First-principles data

Mg$_2$Cu$_4$Au$_3$ (C2/m) / r2SCAN / mean ε2 over 800–2500 nm (interband only, no Drude term) 27
Cu$_4$Zn$_2$Ge (Cmmm) / r2SCAN / ω$_p$ 7.03 eV / Fermi-surface rms average of v$_F$ 9.10 ×10⁵ m/s / ρλ 9.76 ×10⁻¹⁶ Ω m² / minimum plasma frequency 6.86 eV / maximum plasma energy ħω_p 7.13 eV / resistivity × MFP along the best axis 9.13 ×10⁻¹⁶ Ω m²
CoRu$_7$ (P-6m2) / r2SCAN / distance between the nearest cobalt and ruthenium atoms 2.59 Å / minimum Ru–Ru interatomic distance 2.61 Å
AuGeS (Pca2$_1$) / HSE06 / calculated energy gap including spin-orbit interaction 0.00 eV
V$_2$CuAu (P4mm) / r2SCAN / modulus of the V atomic spin moment with SO coupling 1.43 μ_B
MoPdPt (Imm2) / r2SCAN / E$_{form}$ -0.26 eV/atom
SrLaFeSnO6 (Pc) / r²SCAN+U / per-atom electron population of the occupied La(5d) states 1.2 / band center ε_5d − E$_{VBM}$ of occupied La states -2.62 eV / per-atom electron population of the occupied La(4f) states 0.2 / band center ε_4f − E$_{VBM}$ of occupied La states -1.80 eV / per-atom electron population of the occupied Fe(3d) states 5.6 / band center ε_3d − E$_{VBM}$ of occupied Fe states -5.56 eV
Ca$_2$NiRuGe$_2$ (P-4m2) / r2SCAN / reflectance at a wavelength of 450 nm 40 % / reflectance at a wavelength of 550 nm 45 % / reflectance at a wavelength of 633 nm 50 % / reflectance at a wavelength of 650 nm 51 %
YRhIn$_4$ (Cmcm) / r2SCAN / partial DOS of Y 4d states at E$_F$ per eV and Y atom 0.49 / partial DOS of Rh 4d states at E$_F$ per eV and Rh atom 0.39 / partial DOS of In 5s states at E$_F$ per eV and In atom 0.047 / partial DOS of In 5p states at E$_F$ per eV and In atom 0.23
La3EuO4Cl4 (Pmm2) / r2SCAN / per-atom electron population of the occupied La(5d) states 1.2 / band center ε_5d − E$_{VBM}$ of occupied La states -2.21 eV / per-atom electron population of the occupied La(4f) states 0.2 / band center ε_4f − E$_{VBM}$ of occupied La states -1.28 eV / per-atom electron population of the occupied Eu(5d) states 1.1 / band center ε_5d − E$_{VBM}$ of occupied Eu states -2.25 eV
La$_3$Ir$_3$Si (C2/m) / r2SCAN / Im ε$_{inter}$ at ħω = 0.5 eV 76 / Im ε$_{inter}$ at ħω = 0.75 eV 41 / Im ε$_{inter}$ at ħω = 1 eV 31 / Im ε$_{inter}$ at ħω = 1.25 eV 27 / Im ε$_{inter}$ at ħω = 1.5 eV 23 / Im ε$_{inter}$ at ħω = 2 eV 22
Ti$_6$GaP$_2$ (P-62m) / r2SCAN / wavelength of the reflectance dip 510 nm / dip reflectance 40 %
Ba2Fe7O18 (P-1) / r²SCAN+U / calculated bandgap 0.20 eV
Ba2SrV2O8 (R-3m) / r²SCAN + spin-orbit coupling / VB spin splitting 0.00 meV / spin-splitting parameter α of the valence band 0.00 eV Å / conduction-band spin splitting Δ$_c$ 0.00 meV / k-linear conduction-band spin-splitting coefficient 0.00 eV Å
MnGa2Se4 (P-42m) / r²SCAN+rVV10 / Pugh ratio (K/G) 2.07 / longitudinal sound velocity 3.92 km s⁻¹ / speed of sound (transverse waves) 2.13 km s⁻¹ / average sound speed v$_{avg}$ 2.37 km s⁻¹ / Θ$_D$ 243 K / amorphous limit of the lattice thermal conductivity 0.54 W m⁻¹ K⁻¹
LaNi$_6$Zn$_6$ (Immm) / r2SCAN / partial DOS of La 5d states at E$_F$ per eV and La atom 0.68 / partial DOS of La 4f states at E$_F$ per eV and La atom 0.083 / partial DOS of Ni 3d states at E$_F$ per eV and Ni atom 0.52 / partial DOS of Zn 3d states at E$_F$ per eV and Zn atom 0.011
rhombohedral PaS3Tl (R-3) / r²SCAN+rVV10 / electron eff. mass (ab plane) 8.2 mₑ / electron mass parallel to the c-axis 7.3 mₑ
ScNbNi$_2$Sn$_2$ (Pmn2$_1$) / r2SCAN / Bader partial charge averaged over Sc sites 1.54 e / Bader partial charge averaged over Nb sites 1.17 e / Bader partial charge averaged over Ni sites -1.05 e / Bader partial charge averaged over Sn sites -0.30 e
Ba$_6$Mn$_5$OS$_{15}$ (C222$_1$) / r2SCAN / m$_e$* 3.40 mₑ
AgGe$_2$SiP$_4$ (Fmm2) / r2SCAN / wavelength of the reflectance dip 650 nm / dip reflectance 36 %
SrMg$_8$Ga$_4$ (I4/mmm) / r2SCAN / mean Bader basin volume V$_{Bader}$ of Sr 21.5 Å3 / mean Bader basin volume V$_{Bader}$ of Mg 10.3 Å3 / mean Bader basin volume V$_{Bader}$ of Ga 40.5 Å3
C$_{12}$H$_{10}$Cl$_2$NNaO$_5$ (P-1) / r²SCAN+rVV10 / distance between the nearest oxygen and hydrogen atoms 0.98 Å / distance between the nearest nitrogen and hydrogen atoms 1.05 Å / distance between the nearest carbon and hydrogen atoms 1.08 Å / distance between the nearest carbon and oxygen atoms 1.24 Å / distance between the nearest carbon and nitrogen atoms 1.34 Å / minimum C–C interatomic distance 1.37 Å
RbCrP$_2$Se$_4$S$_3$ (C2) / r²SCAN+rVV10 / energy above hull (E$_{hull}$) 3 meV atom⁻¹ / cohesive energy (E$_{coh}$) 3.49 eV/atom / calculated density 3.59 g/cm³
C$_{15}$H$_{17}$N$_3$ (P-1) / r²SCAN+rVV10 / energy above hull (E$_{hull}$) 191 meV atom⁻¹ / cohesive energy (E$_{coh}$) 4.86 eV/atom / calculated density 1.30 g/cm³